Simulation summary

Formula  Space group  Case  Functional  Remark  Result  observed
Sn3S2Se4  P-3m1  lattice parameters set to Zr3S2Se4 values  LAK  -  computed direct band gap 1.489 eV  -
NaKSe  F-43m  -  PBEsol  -  computed direct band gap 2.055 eV  -
ordered CsBa0.25Sr0.75Bi  I-42m  under biaxial strain of +0.8% in the (001) plane  HSE06  -  computed direct band gap 1.221 eV; E(ε) − E(0) 0.424 meV/atom; mean in-plane normal stress in the tension-positive convention 0.162 GPa  -
WN2  P-6m2  under biaxial strain of -2.4% in the (10-10) plane  HSE06  -  computed direct band gap 2.107 eV  -
Cu2ZnSnSeTe3  Cm  +3% (001) biaxial strain, out-of-plane dimension fixed  HSE06  doubtful  computed direct band gap 0.452 eV  -
AcF2I  P-3m1  -2.4% uniaxial strain along [1-100]  TM  -  computed direct band gap 4.365 eV  -
B3N2Sb  R32  -  HSE06  -  computed direct band gap 1.732 eV  -
Mg2GaBiO6  R3  under biaxial strain of -1.5% in the (10-10) plane  PBEsol0  -  computed direct band gap 3.929 eV; E(ε) − E(0) 5.057 meV/atom; mean in-plane normal stress in the tension-positive convention -4.935 GPa  -
Cd2ZnSeTe2  I-4m2  -  HISS  -  computed direct band gap 1.854 eV; hole conductivity effective mass (directional harmonic mean) 0.266 m₀  -
In3GaAlN5  Cm  -  LDA  -  computed direct band gap 0.520 eV  -
RbCl  P63/mmc  -  HSE06  -  computed direct band gap 5.790 eV  RbCl (NaCl type, Fm-3m): band gap 8.2 eV
Sr2Ta2O7  Cmcm  under an applied pressure of 10 GPa  AM05  -  computed direct band gap 2.899 eV  Sr2Ta2O7 (Cmcm) at ambient pressure: band gap 4.6 eV (powder)
MgCdZnO3  P-3m1  uniaxially strained by -1% along [0001]  HSE06  -  computed direct band gap 2.736 eV  -
SrC2  P4_2/mnm  -  TASK  -  computed direct band gap 3.811 eV  -
bct Si  I4/mmm  under an applied pressure of 4 GPa  HSE06  -  computed direct band gap 0.860 eV  Si (diamond, Fd-3m) at ambient pressure: smallest direct gap 3.4 eV (approximate)
ordered GaAs0.25Sb0.75  Pmm2  -  HSE06  -  computed direct band gap 0.688 eV  GaAs0.25Sb0.75 (alloy, F-43m): band gap 0.68 eV (polycrystal, 300 K, optical)
SnCdS2  C2  -  HSE06  -  computed direct band gap 1.722 eV; hole conductivity effective mass (directional harmonic mean) 0.373 m₀  -
ordered Al0.5In0.25Ga0.25P0.25Sb0.75  Amm2  -  HISS+SOC  doubtful: the gap is so narrow that the bands may be crossed or inverted  computed direct band gap 0.063 eV  -
GeS2  I-42d  -  HISS  -  computed direct band gap 4.596 eV  -
monoclinic Y2O3  C2/m  -  PBE0  -  computed direct band gap 6.577 eV  Y2O3 (Ia-3): band gap 5.6 eV (approximate)
LiLuC2O6  R-3  -  HSE06  -  computed direct band gap 7.103 eV  -
ordered Rb0.5K0.5ZnSb  P-3m1  -  WC  -  computed direct band gap 0.548 eV  -
AlBrI2  P-1  -  HSE06+D3  -  computed direct band gap 4.321 eV  -
YZnNS  R-3m  -  DD-RSH-CAM  -  computed direct band gap 2.120 eV  -